{"compound": "bixbyite In2O3", "space_group": "Ia-3", "system": "As on O's site, charge +2, spin 1/2, about C1 symmetry, nucleus: In with 5 O at 2.09 to 2.24 Å and 1 As at 2.76 Å, 2.76 Å from the atom with the most spin", "method": "PBEsol on HSE06 geometries", "remark": "this charge is never the stable one; the isotropic part lacks core polarization", "isotropic ¹¹⁵In hyperfine coupling a [MHz]": 37.2, "axial ¹¹⁵In hyperfine coupling b (A∥ = a + 2b) [MHz]": 17.8}